compound; symmetry; system; method; remark; result; experiment
AlN; P-6m2; -; r²SCAN+rVV10; -; "polycrystalline shear modulus in the Voigt-Reuss-Hill approximation 54.28 GPa; Young's modulus (Voigt–Reuss–Hill average) 139.5 GPa; single-crystal elastic constant C11 439.4 GPa; single-crystal elastic constant C13 32.03 GPa; single-crystal elastic constant C33 36.55 GPa"; AlN (P63mc): shear modulus 137 GPa (ceramic, 298 K, hot-pressed), Young's modulus 310 GPa (ceramic, 99.8% pure)
BaB6; Pm-3m; -; PBEsol; without LO-TO splitting; maximum zone-center phonon frequency (no LO-TO splitting) 1129 1/cm; -
Cs2ZrF4Br2; P4/mmm; +1% uniaxial strain along [001]; PBE; doubtful; c 12.46 Å; -
niobium monophosphide (NbP); I4_1md; at 4 GPa; PET-OMAD-S+D3(BJ) (machine-learned potential); -; atomic volume 14.7 Å³/atom; -
Ga2B3N3P2; Cm; -; PBE0@PBE; -; calculated Eg 2.55 eV; -
indium(III) phosphide (InP); -; -1.5% uniaxial strain along [110], other dimensions held; GW (G0W0 from PBE); -; calculated direct band gap 1.307 eV; unstrained InP (sphalerite, F-43m): band gap 1.35 eV (at Γ)
YTiO3; Pm-3m; -; LAK; doubtful: it includes the strain energy of another functional's geometry; relative energy vs. the R-3c polymorph 230.0 meV per atom; -
cubic perovskite barium metagermanate; -; at 8 GPa; MACE-MPA-0 (machine-learned potential); -; atomic volume 12.0 Å³/atom; -